Al₂BrCl₆Li (Cc, no. 9) by r2SCAN+rVV10 → formation energy -1.79 eV per atom
CsCd4P3 (P4/mmm) by r2SCAN meta-GGA → formation energy -0.30 eV per atom
Ba₃H₂Mn₂O₇ (C2, no. 5) by r2SCAN+rVV10 → formation energy -2.39 eV per atom
Ca₃CdS₄ (Pm3̄m, no. 221) by r2SCAN+rVV10 → formation energy -2.03 eV per atom
Au₃ITe (R3m, no. 160) by r2SCAN+D4 → formation energy 0.11 eV per atom
CaNiSn (I41md) by r2SCAN meta-GGA → formation energy -0.41 eV per atom
GeInRbTe₄ (I4̄, no. 82) by r2SCAN meta-GGA → formation energy -0.51 eV per atom
Na3Cr3TiO8 (R-3m) by r2SCAN+U → formation energy -2.47 eV per atom
CaHo₂S₄ (Pnma, no. 62) by r2SCANh → formation energy -2.47 eV per atom
LiRh₂Si₂ (I4/mmm, no. 139) by DFT (PBE) → formation energy -0.71 eV per atom
NaSmSe2 (Fd-3m) by DFT (PBE) → formation energy -1.70 eV per atom
F₆MnPd₂ (R3, no. 146) by r2SCAN+U → formation energy -1.86 eV per atom
NaGaTe2 (I-42d) by HSEsol → formation energy -0.68 eV per atom
TlBaLaCuO5 (P4/nmm) by r2SCAN meta-GGA → formation energy -2.08 eV per atom
KCuTe (P63/mmc) by HSE06 hybrid DFT → formation energy -0.76 eV per atom
PbHfO₃ (lead hafnium oxide) (Pnma, no. 62) by r2SCAN+rVV10 → formation energy -2.71 eV per atom
Li3Ni2SbO6 (C2/m) by r2SCAN meta-GGA → formation energy -1.76 eV per atom
Ba4SnTeS4 (P4/nmm) by r2SCAN meta-GGA → formation energy -1.98 eV per atom
ClMn₂N (P3̄m1, no. 164) by r2SCAN+U+rVV10 → formation energy -0.78 eV per atom
La2O2(TeO3) (Cc) by DFT (PBE) → formation energy -2.56 eV per atom
BaSrBe4P4 (Cmmm) by r2SCAN meta-GGA → formation energy -0.84 eV per atom
K₄NaO₄Tl (I222, no. 23) by r2SCAN meta-GGA → formation energy -1.26 eV per atom
Be₃Si₃Ti₄ (Pmmm, no. 47) by r2SCAN meta-GGA → formation energy -0.59 eV per atom
Br₆Mg₂Zr (P3m1, no. 156) by rev-vdW-DF2 → formation energy -1.46 eV per atom